Simulation summary

At the DFT (r2SCAN) level, zinc-blende TiC (F-43m) shows a calculated density of 3.776 g cm⁻³, an average nearest-neighbor distance of 2.045 Å, an a of 4.722 Å and a shortest distance between titanium and a neighbouring atom of 2.045 Å. Experimentally, TiC (Fm-3m) has a density of 4.9 g/cm³ (whisker).
According to hybrid DFT (HSE06), ZrPdSi (Pnma) (+1.5% biaxial strain in the (001) plane) has a calculated band gap E_g of 0.00 eV.
At the DFT (r2SCAN) level, TaWIr3Co3 (Amm2) (at 20 GPa) shows a d_max from W to its first coordination shell of 2.714 Å and a volume strain ε_V of -5.775 %.
At the DFT (r2SCAN) level, Sr2GaNbO6 (I4/m) (remark: doubtful) shows an electron band mass of 1.46 mₑ.